Calculations on monoclinic NaSr₃GaAs₂Te₂ (P2₁/c, monoclinic) with r2SCAN+rVV10 yield a cell volume per atom of 30.2 Å^3/atom.
With DFT (r2SCAN), we obtain for rhombohedral ScZr₂N₂ (R3̄m, rhombohedral) a mass density of 5.93 g/cc, an E_compound − E_competing phases of 57 meV atom⁻¹, an atomisation energy per atom of 6.65 eV/atom and a DOS at E_F of 0.46 per eV per atom.
Calculations on monoclinic Na₁₆Ce₉O₂₅(O₂) (Cm, monoclinic) with DFT (r2SCAN) yield a magnetization M of 0.00 μB per atom.
With DFT (r2SCAN), we obtain for SrCu9Al4 (R3c) a formation enthalpy of -0.22 eV/atom.
Calculations on La6Pd3ZnSn2 (Amm2) with DFT (r2SCAN) yield a rigidity modulus of 13 GPa and a Young's modulus E of 36 GPa.
With DFT (r2SCAN), we obtain for tetragonal Mg₂CdZnTe₄ (I4̄, tetragonal) a mass density of 4.65 g/cc, an E_compound − E_competing phases of 10 meV atom⁻¹ and an atomisation energy per atom of 2.68 eV/atom.
With DFT (r2SCAN), we obtain for tetragonal Cr₂NbO₆(110) surface (P4₂/mnm, tetragonal) a WF of 6.06 eV.
Calculations on calcite-type InBO3 (R-3c) with HSE06 with spin-orbit coupling where it matters, at 300 K yield an n-type DOS effective mass m_d* at the HSE06 level of 0.47 mₑ.
Calculations on orthorhombic BeAl₂SiO₆ (Pna2₁, orthorhombic) with DFT (r2SCAN) yield a cell volume per atom of 8.1 Å^3/atom.
With the study of doping limits (r2SCAN, against HSE06's band edges), we obtain for trigonal Li₂Ge₃Te₂O₁₃ (P3̄, trigonal) a p-type Fermi-level pinning energy above the valence-band maximum of 2.26 eV and an n-type doping limit below the conduction band minimum of 0.75 eV.
Calculations on BaZnGe (P-6m2) with DFT (r2SCAN) yield a formation enthalpy of -0.59 eV/atom.
Calculations on the (111) surface of Mg2Pd6B (Fm-3m) (slab: large) with RPBE yield a C adsorption energy (RPBE) of 3.21 eV, a *CH₃ adsorption energy ΔE from RPBE of 0.82 eV and a ΔE_C* − ΔE_CH₃* from RPBE of 2.39 eV.
Calculations on Mo3Pd25In4 (Fm-3m) with DFT (r2SCAN) (remark: the magnetic order is undecided) yield a magnetization M of 0.09 μB per atom.
Calculations on monoclinic ZnBeGeSiN₄(230) surface (Pc, monoclinic) with DFT (r2SCAN) (remark: may be polar) yield a surface energy of 2.17 J/m^2.
Calculations on hexagonal ScTaC₂ (P6₃/mmc, hexagonal) with DFT (r2SCAN) yield a formation enthalpy of -0.68 eV/atom.
Calculations on tetragonal MnGaGe (P4/nmm, tetragonal) with DFT (r2SCAN) yield a largest atom-resolved magnetic moment of 3.43 μ_B, a magnetization of 0.00 T, a magnitude of the spin polarization at the Fermi level of 0.00 % and an E(lowest non-FM order) − E(FM) of -20 meV per magnetic atom. Experiment gives it an ordered moment of 1.66 μB (Cu2Sb type, for Mn, M(I) site) and a saturation magnetisation of 0.417 T (293 K).
With hybrid DFT (HSE06), we obtain for tetragonal H₄Si₃O₄ (I4̄2d, tetragonal) a computed band gap of 7.05 eV.
With DFT (r2SCAN), we obtain for trigonal Ti₃Si₂B₂ (P3̄m1, trigonal) a magnetization M of 0.00 μB per atom.
Calculations on rhombohedral OsSeS (R3, rhombohedral) with the study of doping limits (r2SCAN, against HSE06's band edges) yield an n-type doping limit below the conduction band minimum of -1.55 eV and a p-type Fermi-level pinning energy above the valence-band maximum of -0.31 eV.
Calculations on Chevrel-phase Mo₃Te₄ with DFT (r2SCAN) yield a bulk modulus K of 36 GPa.
With DFT (r2SCAN), we obtain for rhombohedral Sc₄Ti₃WN₈ (R3̄m, rhombohedral) a magnetization M of 0.00 μB per atom.
Calculations on monoclinic TiVO₄ (P2/m, monoclinic) with r2SCAN+U yield a rigidity modulus of 58 GPa and a Young's modulus E of 158 GPa.
With DFT (r2SCAN), we obtain for LiSi2N3 (Pbcn) a rigidity modulus of 130 GPa and a Young's modulus E of 313 GPa.
Calculations on monoclinic Hf₁₇TiO₁₉N₁₁ (Cm, monoclinic) with DFT (r2SCAN) (remark: the magnetic order is undecided) yield a largest atom-resolved magnetic moment of 0.66 μ_B, a magnetization of 0.02 T and an E(lowest non-FM order) − E(FM) of 0.0 meV per magnetic atom.
With DFT (r2SCAN), we obtain for the (001) surface of CuZn2GaTe4 (I-42m) a surface energy of 0.46 J/m^2.
With r2SCAN+rVV10, we obtain for rhombohedral Bi₁₀Se₃ (R3̄m, rhombohedral) a cell volume per atom of 32.8 Å^3/atom.
Calculations on monoclinic Mg₃Be₄Te₇ (C2, monoclinic) with DFT (r2SCAN) yield a formation enthalpy of -0.68 eV/atom.
Calculations on trigonal Ni₃Pt₅ (P3̄m1, trigonal) with DFT (r2SCAN) yield a cell volume per atom of 13.9 Å^3/atom.
With DFT (r2SCAN), we obtain for Ce4O5 (I4/m) a cell volume per atom of 17.3 Å^3/atom.
With DFT (r2SCAN), we obtain for monoclinic Ba₂Pt(OH)₂S₂ (C2/m, monoclinic) a mass density of 5.53 g/cc, an E_compound − E_competing phases of 42 meV atom⁻¹ and an atomisation energy per atom of 4.59 eV/atom.
With G0W0 from r2SCAN, we obtain for hexagonal TiP₂O₇ (P6₃/m, hexagonal) a one-shot GW band gap of 5.90 eV.
Calculations on triclinic LiGdGe₃₀Te₂₄Se₈ (P1, triclinic) with r2SCAN+rVV10 yield a mass density of 5.91 g/cc and an atomisation energy per atom of 3.42 eV/atom.